First-principles data

We ran BEEF-vdW on a neutral thallium-on-iodine antisite defect in a sheet of AcTlI (24-atom cell, from the pure elements) (remark: doubtful: it includes the strain energy of another functional's geometry) and found that its formation enthalpy is 3.9 eV.

We ran HSE06 on P substituting for N (site 2 of 4) in Ga5AlN4As2 [Cm] (1 in 12) and found that its theoretical energy separation between the highest filled and lowest empty states is 0.000 eV.

We ran r2SCAN on nitrogen at the carbon position (site 2 of 2) in Si<sub>8</sub>C<sub>7</sub>Ge [No. 216] (1 in 28) and found that its lattice constant a is 9.019 Å, its average distance from the dopant site to its 4 nearest neighbors is 1.984 Å and its change in average atomic volume is -0.307 %.

When iodine at the sulfur position (site 1 of 5) in Hf<sub>3</sub>Ta<sub>2</sub>S<sub>5</sub>Se<sub>5</sub> [No. 156] (1 in 15) is calculated with r2SCAN+D3(BJ), the D(E) averaged from about 0.4 eV below to about 0.4 eV above E<sub>F</sub> is 0.307 states/eV per atom.